Computed values

We ran GFN1-xTB (tight binding) on GeSi₆C in R3m (at 5 GPa) and found that its density of states within about 0.2 eV of the Fermi level is 0.088 states/eV per atom.
We ran r2SCAN meta-GGA on Ta4CuIrAl4 in Amm2 and found that its density of states within about 0.2 eV of the Fermi level is 0.483 states/eV per atom.
We ran DFT (PBEsol) on CoNiCu₈ in P2/m and found that its density of states within about 0.2 eV of the Fermi level is 0.591 states/eV per atom, its spin polarisation near the Fermi level is -42.10 %, its shear modulus (Hill average) is 68.50 GPa, its Young's modulus (Hill average) is 182.4 GPa, its largest spin moment on one atom is 1.521 μB and its Poisson's ratio (Hill average) is 0.331.
We ran HSE06 hybrid DFT on Hf₂In₂N in R-3m (at 12 GPa) and found that its density of states within about 0.2 eV of the Fermi level is 0.286 states/eV per atom.
When MoPdNi₂Ge₂ in P4mm is calculated with rMS-RPBEl, the density of states within about 0.2 eV of the Fermi level is 0.825 states/eV per atom.
We ran DFT-LDA on Pd₃Sn₂S₂ in R-3m and found that its density of states within about 0.2 eV of the Fermi level is 0.461 states/eV per atom.
When Ti₂NbAl₃ in Cmmm is calculated with rev-vdW-DF2, the density of states within about 0.2 eV of the Fermi level is 0.683 states/eV per atom.
When HfTiVN3 in P3m1 (-0.8% biaxial strain in the (0001) plane) is calculated with r2SCAN+SOC, the density of states within about 0.2 eV of the Fermi level is 0.485 states/eV per atom, the energy relative to the unstrained cell is 1.731 meV/atom and the mean in-plane stress, positive in tension is -3.708 GPa.
We ran r2SCAN meta-GGA on LuTi₂Ga₄ in I4/mmm (+2.4% uniaxial strain along [001]) and found that its density of states within about 0.2 eV of the Fermi level is 0.742 states/eV per atom, its energy relative to the unstrained cell is 4.397 meV/atom and its uniaxial stress, positive in tension is 3.357 GPa.
When LuCo₂Ge₂ in I4/mmm (+1.5% uniaxial strain along [001]) is calculated with HISS, the density of states within about 0.2 eV of the Fermi level is 0.196 states/eV per atom, the energy relative to the unstrained cell is 2.337 meV/atom and the uniaxial stress, positive in tension is 3.274 GPa.
We ran SCAN on YScRhNi in F-43m and found that its density of states within about 0.2 eV of the Fermi level is 0.570 states/eV per atom and its mean Fermi velocity is 6.004 10⁵ m/s.
We ran r2SCAN-L on Co₄NiAu in P4/mmm and found that its density of states within about 0.2 eV of the Fermi level is 0.976 states/eV per atom, its spin polarisation near the Fermi level is -69.90 % and its largest spin moment on one atom is 1.761 μB.
When Ti₂Ru₃Al in P4/mmm (+2.4% biaxial strain in the (001) plane) is calculated with DFT-LDA, the density of states within about 0.2 eV of the Fermi level is 0.475 states/eV per atom.
When HgAl2 in Fm-3m is calculated with SOGGA, the density of states within about 0.2 eV of the Fermi level is 0.269 states/eV per atom and the mean Fermi velocity is 10.19 10⁵ m/s.
When NiAl₄Ga in P4/mmm is calculated with LAK, the density of states within about 0.2 eV of the Fermi level is 0.233 states/eV per atom.
We ran rMS-RPBEl on Hf2ZrGa3 in Cmmm (+2.25% biaxial strain in the (001) plane) and found that its density of states within about 0.2 eV of the Fermi level is 0.722 states/eV per atom, its energy relative to the unstrained cell is 12.33 meV/atom and its mean in-plane stress, positive in tension is 4.553 GPa.
We ran r2SCAN meta-GGA on Nb₃S₃SeTe₂ in Cm and found that its density of states within about 0.2 eV of the Fermi level is 0.831 states/eV per atom.
We ran r2SCAN+D3(BJ)-ATM on TaSi in P-6m2 and found that its density of states within about 0.2 eV of the Fermi level is 0.375 states/eV per atom, its mean Fermi velocity is 7.030 10⁵ m/s, its Drude plasma energy (mean over directions) is 6.040 eV, its Drude plasma energy (in the basal plane) is 6.240 eV, its Drude plasma energy (along c) is 5.619 eV and its resistivity times mean free path, ρλ (mean over directions) is 11.14 10⁻¹⁶ Ω m².
We ran rev-vdW-DF2 on CdGe₂As₂ in R-3m and found that its density of states within about 0.2 eV of the Fermi level is 0.267 states/eV per atom.
We ran r2SCAN meta-GGA on V₃Mo₂ in R-3m and found that its density of states within about 0.2 eV of the Fermi level is 0.814 states/eV per atom, its Drude plasma energy (mean over directions) is 5.509 eV, its Drude plasma energy (along c) is 5.655 eV, its resistivity times mean free path, ρλ (mean over directions) is 8.109 10⁻¹⁶ Ω m², its resistivity times mean free path, ρλ (in the basal plane) is 7.829 10⁻¹⁶ Ω m² and its resistivity times mean free path, ρλ (along c) is 8.735 10⁻¹⁶ Ω m².
When AuMgCuZn in F-43m (on the lattice of AuAgCuZn) is calculated with r2SCAN meta-GGA, the density of states within about 0.2 eV of the Fermi level is 0.249 states/eV per atom, the mean Fermi velocity is 13.19 10⁵ m/s, the Drude plasma energy (mean over directions) is 8.794 eV and the resistivity times mean free path, ρλ (mean over directions) is 8.495 10⁻¹⁶ Ω m².
When V₇Ru in Im-3m is calculated with HSE06 hybrid DFT, the density of states within about 0.2 eV of the Fermi level is 1.131 states/eV per atom.
We ran DFT (PBEsol) on FeGa in Pm-3m and found that its density of states within about 0.2 eV of the Fermi level is 1.147 states/eV per atom, its mean Fermi velocity is 2.774 10⁵ m/s, its spin polarisation near the Fermi level is -74.15 % and its largest spin moment on one atom is 0.748 μB.
We ran TPSS on SrAlF₆ in Fm-3m (on the lattice of CaAlF6) and found that its density of states within about 0.2 eV of the Fermi level is 1.524 states/eV per atom.